Computed values

[HSE06, as a correction to r²SCAN+rVV10] CsNaLu2Te4 in Cmcm, #63, (001)-oriented surface (remark: about 0.7 eV more on a face of like energy): HSE06 ionization potential = 3.91 eV, EA (HSE06, most stable surface) = 2.11 eV
[HSE06, as a correction to r²SCAN+rVV10] ScClF2 in C2/m, #12, (100)-oriented surface: HSE06 ionization potential = 9.17 eV, EA (HSE06, most stable surface) = 3.41 eV
[HSE06, as a correction to r²SCAN+rVV10] SbAs3Se6 in P21/m, #11, (10-2)-oriented surface (remark: about 0.4 eV more on a face of like energy): HSE06 ionization potential = 5.03 eV, EA (HSE06) = 4.10 eV
[HSE06, as a correction to r²SCAN] ThHf2O6 in C2/m, #12, (10-1)-oriented surface, against: GaN: HSE06 ionization potential = 7.68 eV, EA (HSE06) = 1.01 eV
[HSE06, as a correction to r²SCAN+rVV10] Cd(OH)F in P-3m1, (0001) surface: HSE06 ionization potential = 9.17 eV, EA (HSE06, most stable surface) = 5.16 eV
[HSE06, as a correction to r²SCAN+rVV10] W2O5(SO4) in P21/c, (100) surface: HSE06 ionization potential = 10.44 eV, EA (HSE06, most stable surface) = 7.64 eV
[HSE06, as a correction to r²SCAN+rVV10] Ca5Ga12(OH)8S12Cl2 in P-3m1, #164, (0001)-oriented surface: HSE06 ionization potential = 9.30 eV, EA (HSE06, most stable surface) = 8.06 eV
[HSE06, as a correction to r²SCAN+rVV10] rock-salt CaO in Fm-3m, (100) surface, atoms: relaxed in HSE06, against: Si: HSE06 ionization potential = 5.05 eV, EA (HSE06) = -0.26 eV; vs measured: CaO (Fm-3m): electron affinity 0.8 eV (approximate)
[HSE06, as a correction to r²SCAN+rVV10] vanadyl arsenate in P4/n, #85, (001)-oriented surface: HSE06 ionization potential = 9.26 eV, EA (HSE06, most stable surface) = 5.45 eV
[HSE06, as a correction to r²SCAN+rVV10] B3 aluminum phosphide, (110)-oriented surface: HSE06 ionization potential = 6.19 eV, EA (HSE06) = 3.92 eV
[HSE06, as a correction to r²SCAN+rVV10] YIrO4 in P21/c, #14, (100)-oriented surface: HSE06 ionization potential = 5.20 eV, EA (HSE06, most stable surface) = 4.03 eV
[HSE06, as a correction to r²SCAN+rVV10] ZnInGa2As3Te in Pc, #7, (010)-oriented surface: HSE06 ionization potential = 5.18 eV, EA (HSE06) = 4.02 eV
[HSE06, as a correction to r²SCAN] In(SeO4)(OH) in Pnma, #62, (010)-oriented surface (remark: about 1.1 eV more on a face of like energy; the crystal distorts in a learned potential): HSE06 ionization potential = 9.50 eV, EA (HSE06) = 5.10 eV
[HSE06, as a correction to r²SCAN+rVV10] NiTiF8 in P-421m, #113, (001)-oriented surface: HSE06 ionization potential = 11.42 eV, EA (HSE06) = 8.00 eV
[HSE06, as a correction to r²SCAN+rVV10] silver niobate in R-3, #148, (0001)-oriented surface, against: water: HSE06 ionization potential = 6.23 eV, EA (HSE06) = 2.37 eV
[HSE06, as a correction to r²SCAN+rVV10] magnesium pyrovanadate in P-3, #147, (0001)-oriented surface (remark: a learned potential puts a cut that couldn't be used 0.22 J/m² lower): HSE06 ionization potential = 10.39 eV, EA (HSE06, most stable surface) = 6.83 eV
[HSE06, as a correction to r²SCAN+rVV10] Rb4CaY2HfO8 in Cmce, #64, (001)-oriented surface: HSE06 ionization potential = 2.03 eV, EA (HSE06) = -3.16 eV
[HSE06, as a correction to r²SCAN+rVV10] wurtzite-stannite Li2CdGeS4, (010)-oriented surface, against: water: HSE06 ionization potential = 6.67 eV, EA (HSE06) = 3.16 eV
[HSE06, as a correction to r²SCAN+rVV10] Al5Si4C4N5 in Cmc21, #36, (010)-oriented surface (remark: from the mean of two faces 1.6 eV apart; about 0.7 eV less on a face of like energy): HSE06 ionization potential = 5.48 eV, EA (HSE06) = 1.91 eV
[HSE06, as a correction to r²SCAN+rVV10] Ag2HgSnTeS3 in Cm, #8, (110)-oriented surface (remark: from the mean of two faces 0.5 eV apart; a learned potential puts a cut that couldn't be used 0.06 J/m² lower): HSE06 ionization potential = 5.59 eV, EA (HSE06, most stable surface) = 4.84 eV
[HSE06, as a correction to r²SCAN+rVV10] I-copper tungsten sulfide, (001)-oriented surface: HSE06 ionization potential = 6.26 eV, EA (HSE06) = 4.00 eV
[HSE06, as a correction to r²SCAN+rVV10] lanthanum niobate in P2/c, #13, (010)-oriented surface: HSE06 ionization potential = 7.83 eV, EA (HSE06) = 2.89 eV
[HSE06, with the vacuum from r²SCAN+rVV10] thallium(III) chloride in R-3c, #167, (11-26)-oriented surface: HSE06 ionization potential = 8.86 eV, EA (HSE06, most stable surface) = 6.88 eV
[HSE06, as a correction to r²SCAN+rVV10] TlTaF8 in P-1, (010) surface (remark: the crystal distorts in a learned potential): HSE06 ionization potential = 11.36 eV, EA (HSE06) = 7.00 eV
[HSE06, as a correction to r²SCAN+rVV10] barium diselenide in P63/mmc, #194, (11-20)-oriented surface, atoms: as cut: HSE06 ionization potential = 4.73 eV, EA (HSE06) = 2.28 eV
[HSE06, as a correction to r²SCAN+rVV10] lithium tellurate in P4122, #91, (100)-oriented surface: HSE06 ionization potential = 7.66 eV, EA (HSE06, most stable surface) = 3.19 eV
[HSE06, as a correction to r²SCAN+rVV10] K2Ba3Hf2O5ClF5 in P4/nmm, #129, (001)-oriented surface: HSE06 ionization potential = 8.04 eV, EA (HSE06) = 3.34 eV
[HSE06, as a correction to r²SCAN+rVV10] TlIn3O3(OH)5F in Pmn21, #31, (010)-oriented surface: HSE06 ionization potential = 8.91 eV, EA (HSE06, most stable surface) = 6.59 eV
[HSE06, as a correction to r²SCAN] Hf2ZrO6 in P21/c, #14, (11-3)-oriented surface, against: InP: HSE06 ionization potential = 7.89 eV, EA (HSE06) = 2.45 eV
[HSE06, as a correction to r²SCAN+U+rVV10] lithium nickel phosphate in Cmcm, #63, (010)-oriented surface: HSE06 ionization potential = 8.83 eV, EA (HSE06, most stable surface) = 3.72 eV
[HSE06, as a correction to r²SCAN+rVV10] InGa2AlO6 in Pna21, #33, (010)-oriented surface: HSE06 ionization potential = 9.00 eV, EA (HSE06) = 4.74 eV
[HSE06, as a correction to r²SCAN+U+rVV10] Ni2TiRe2TeO14 in P-31c, #163, (0001)-oriented surface: HSE06 ionization potential = 9.94 eV, EA (HSE06, most stable surface) = 6.19 eV